DFT results

* Zn(C2H5)(acac) on Rh(111), acac: acetylacetonate: optB88-vdW//rev-vdW-DF2 (remark: the same calculation in rev-vdW-DF2 missed its lab check on binding energies) ΔG_ads (harmonic approximation, 200 °C, 10 Pa) -0.85 eV, ΔG_ads (harmonic approximation, 300 °C, 10 Pa) -0.53 eV, ΔG_ads (harmonic approximation, 400 °C, 10 Pa) -0.20 eV
* SiHCl3 adsorbed on Si-terminated tetragonal WSi2(112): r2SCAN+rVV10//rev-vdW-DF2 (remark: the same calculation in rev-vdW-DF2 missed its lab check on binding energies) ΔG_ads (harmonic approximation, 200 °C, 10 Pa) 0.78 eV, ΔG_ads (harmonic approximation, 300 °C, 10 Pa) 1.01 eV, ΔG_ads (harmonic approximation, 400 °C, 10 Pa) 1.24 eV
* F adatom on Co/Si-terminated CoSi(100): rev-vdW-DF2 (remark: this method missed its lab check on binding energies) ΔG_ads (harmonic approximation, 200 °C, 10 Pa) -4.01 eV, ΔG_ads (harmonic approximation, 300 °C, 10 Pa) -3.81 eV, ΔG_ads (harmonic approximation, 400 °C, 10 Pa) -3.60 eV
* CH3C(CH2)CH3(ads) on Mo5Si3(110) with Si termination: optB88-vdW//rev-vdW-DF2 (remark: the same calculation in rev-vdW-DF2 missed its lab check on binding energies) ΔG_ads (harmonic approximation, 200 °C, 10 Pa) -0.01 eV, ΔG_ads (harmonic approximation, 300 °C, 10 Pa) 0.26 eV, ΔG_ads (harmonic approximation, 400 °C, 10 Pa) 0.53 eV
* HCl(ads) on NiSi2(111) with Si termination: r2SCAN+rVV10//rev-vdW-DF2 (remark: the same calculation in rev-vdW-DF2 missed its lab check on binding energies) ΔG_ads (harmonic approximation, 200 °C, 10 Pa) 0.74 eV, ΔG_ads (harmonic approximation, 300 °C, 10 Pa) 0.92 eV, ΔG_ads (harmonic approximation, 400 °C, 10 Pa) 1.11 eV
* adsorbed CH3CH2CH3 on W(110): r2SCAN+rVV10//rev-vdW-DF2 (remark: the same calculation in rev-vdW-DF2 missed its lab check on binding energies) ΔG_ads (harmonic approximation, 200 °C, 10 Pa) 0.60 eV, ΔG_ads (harmonic approximation, 300 °C, 10 Pa) 0.82 eV, ΔG_ads (harmonic approximation, 400 °C, 10 Pa) 1.04 eV
* MoF3 adsorbed on Mo(110): rev-vdW-DF2 (remark: this method missed its lab check on binding energies; some starts fell apart, so it may be short-lived) ΔG_ads (harmonic approximation, 200 °C, 10 Pa) -2.86 eV, ΔG_ads (harmonic approximation, 300 °C, 10 Pa) -2.57 eV, ΔG_ads (harmonic approximation, 400 °C, 10 Pa) -2.29 eV
* adsorbed SiCl3CH2CHCH2 on the Ni-terminated (100) surface of δ-Ni2Si (axis convention b < a < c): r2SCAN+rVV10//rev-vdW-DF2 (remark: the same calculation in rev-vdW-DF2 missed its lab check on binding energies) ΔG_ads (harmonic approximation, 200 °C, 10 Pa) -0.53 eV, ΔG_ads (harmonic approximation, 300 °C, 10 Pa) -0.23 eV, ΔG_ads (harmonic approximation, 400 °C, 10 Pa) 0.06 eV